Calculated properties

## monoclinic ordered Hf0.25Zr0.25Ti0.5NiSi (Cm, No. 8), under uniaxial strain of +0.8% in the [100] direction
r2SCAN results
density of states within about 0.4 eV of the Fermi level: 0.598 states/eV per atom

## rhombohedral ordered ScAs0.5Sb0.5 (R-3m, No. 166)
LDA results
density of states within about 0.4 eV of the Fermi level: 0.221 states/eV per atom

## AgMnTe2 (Cm)
LDA results
density of states within about 0.4 eV of the Fermi level: 0.488 states/eV per atom
largest spin moment on one atom: 3.915 μB

## Nb2SSeTe2 (P3m1), P3m1 order with 10% unlike pairs
r2SCAN results
density of states within about 0.4 eV of the Fermi level: 0.679 states/eV per atom

## Ti3MoAlCo (Amm2)
PBEsol results
density of states within about 0.4 eV of the Fermi level: 0.798 states/eV per atom
spin polarisation near the Fermi level: 3.82 %
largest spin moment on one atom: 0.462 μB

## orthorhombic CaHfN2 (Imma, No. 74), atomic ordering with C2/m symmetry
PBEsol results
density of states within about 0.4 eV of the Fermi level: 0.115 states/eV per atom
energy relative to the R-3m order: 154.0 meV/atom

## hexagonal Sc5Ge3 (P6_3/mcm, No. 193), +3% (0001) biaxial strain
HSE06 results
remark: doubtful: the average over energy may be far from the value at the Fermi level itself, and can even change the other way
density of states within about 0.4 eV of the Fermi level: 0.453 states/eV per atom

## Nb12O29 (C2/m), +1.6% biaxial strain in the (100) plane
r2SCAN results
density of states within about 0.4 eV of the Fermi level: 0.179 states/eV per atom
energy relative to the unstrained cell: 6.334 meV/atom
mean in-plane stress, positive in tension: 4.467 GPa

## tetragonal Os2Ni9As (P4/mmm, No. 123)
LDA results
density of states within about 0.4 eV of the Fermi level: 1.504 states/eV per atom

## hexagonal NbW3Se6Te2 (P-6m2, No. 187), under uniaxial strain of +0.8% in the [1-100] direction
rev-vdW-DF2 results
density of states within about 0.4 eV of the Fermi level: 0.263 states/eV per atom
energy relative to the unstrained cell: 0.431 meV/atom
uniaxial stress, positive in tension: 0.734 GPa

## Mo4ReS9Te (Cm), -0.8% biaxial strain in the (001) plane
r2SCAN+D3(BJ) results
density of states within about 0.4 eV of the Fermi level: 0.429 states/eV per atom
spin polarisation near the Fermi level: 11.18 %
largest spin moment on one atom: 0.548 μB

## triclinic MnPd4Cu (P-1, No. 2)
PBEsol results
density of states within about 0.4 eV of the Fermi level: 0.825 states/eV per atom
largest spin moment on one atom: 3.791 μB

## rhombohedral Ti2NbCo6Ni3 (R3m, No. 160), +1% (11-20) biaxial strain
r2SCAN+SOC results
density of states within about 0.4 eV of the Fermi level: 0.962 states/eV per atom

## trigonal WVSTe3 (P3m1, No. 156), spin polarisation off
r2SCAN+rVV10 results
density of states within about 0.4 eV of the Fermi level: 0.469 states/eV per atom
energy relative to the ferromagnetic start: 165.9 meV per V atom

## monoclinic Ni5Si2 (C2/c, No. 15)
PBEsol results
remark: doubtful: it relaxed to a cell whose proportions differ from the given one's by over 8%
density of states within about 0.4 eV of the Fermi level: 0.598 states/eV per atom
shear modulus (Hill average): 54.55 GPa
Young's modulus (Hill average): 151.2 GPa
Poisson's ratio (Hill average): 0.386
longitudinal speed of sound in a polycrystal: 6.176 km/s
transverse speed of sound in a polycrystal: 2.663 km/s

## hexagonal CaLaPt2Ni6B2 (P6/mmm, No. 191), +2% (0001) biaxial strain
WC results
density of states within about 0.4 eV of the Fermi level: 0.492 states/eV per atom
energy relative to the unstrained cell: 9.665 meV/atom
mean in-plane stress, positive in tension: 5.820 GPa